{"formula": "RuCuAl₂(110) surface", "sg": "P4/mmm", "case": "4.3-Å-thick slab", "xc": "r2SCAN", "D(E) averaged from about 0.2 eV below to about 0.2 eV above E_F [states/eV per atom]": 0.589}